According to DFT-PBEsol, trigonal Al2Ru3Cu in P-3m1, trigonal (cell parameters taken from NbRu3Al2) has a mean distance to the nearest neighbour of 2.598 Å and a mean distance from the Cu site to its 8 nearest neighbours of 2.619 Å.
At the LAK level, Y3MgTl2 in P-3m1 shows a computed band gap of 0.00 eV.
According to DFT-PBE, SiPt in Pmma has a density of states within about 0.2 eV of the Fermi level of 0.366 states/eV per atom.
According to DFT-r2SCAN, tetragonal Ta2ZrC3 in I4/mmm, tetragonal has a density of states within about 0.2 eV of the Fermi level of 0.287 states/eV per atom, a Drude plasma energy (mean over directions) of 6.827 eV, a Drude plasma energy (in the basal plane) of 6.719 eV, a Drude plasma energy (along c) of 7.037 eV, a resistivity times mean free path, ρλ (mean over directions) of 9.157 10⁻¹⁶ Ω m² and a resistivity times mean free path, ρλ (in the basal plane) of 9.380 10⁻¹⁶ Ω m².